crystal & symmetry & method & result \\
\hline
tetragonal ZrHfPb2O6 & P4/mmm, no. 123 & SevenNet-l3i5 (machine-learned potential) & lowest optical phonon frequency at Γ (imaginary shown as negative) -124.5 cm-1 \\
fluorite-type magnesium fluoride & - & PBEsol & direction-averaged hole mass mh (harmonic mean) 1.957 mₑ \\